DFT results

DFT (r2SCAN) run on amorphous 1:3:6 indium-gallium-zinc oxide, Ga atom (neighbours O at 1.85, 1.87 and 1.88 Å; H at 1.64 Å; nearest metal Zn at 3.07 Å; 1.64 Å from the defect) at an O vacancy holding one H (charge +1; as H on metal; the missing O was bonded to 1 Ga and 3 Zn; nearest metals Ga at 1.8 Å, Zn at 2.0 Å, Zn at 2.3 Å, Zn at 2.8 Å and Ga at 3.4 Å) (remark: such values missed their lab check; a learned potential made the glass) finished: ⁷¹Ga quadrupole coupling C_Q (eQV_zz/h) = -12.1 MHz, EFG asymmetry parameter η = 0.50
RPBE at r2SCAN's lattice run on cubic diamond (C), S substitutional adjacent to a S substitutional, q = +1, point group C_2h finished: d_avg(S–C) for the second of two defect S atoms (3 C neighbors) = 1.709 Å, mean separation of one of the defect's two sulfur atoms from 3 neighbouring carbon atoms = 1.709 Å